{"formula": "MgHg2Te3", "sg": "Imm2", "case": "(010) surface, 13.8 Å film", "xc": "TASK", "ionization energy [eV]": 5.6}